First-principles data

DD-PBE0 on HSE06 geometries run on 4H-SiC (space group P63mc), S on C's site next to interstitial C, 4H polytype, charge +1, spin 1/2, on the hexagonal site of C, about C1 symmetry, nucleus: C with 4 Si at 1.86 to 1.89 Å, 2.69 Å from the atom with the most spin finished: ¹³C isotropic hyperfine parameter a_iso = 25.4 MHz, ¹³C anisotropic hyperfine parameter b (A∥ = a + 2b) = 3.00 MHz, Voronoi spin population of the atom = 0.028 electrons
DD-PBE0 on HSE06 geometries run on C (space group Fd-3m, no. 227), substitutional Sn dopant neighboring a substitutional Mg dopant, charge +2, spin 1, about C3v symmetry, nucleus: C with 4 C at 1.52 to 1.55 Å, 2.37 Å from the atom with the most spin, mean of 6 alike (remark: probably depends on the cell's size) finished: ¹³C isotropic hyperfine parameter a_iso = 4.16 MHz, ¹³C anisotropic hyperfine parameter b (A∥ = a + 2b) = 1.67 MHz, Voronoi spin population of the atom = 0.022 electrons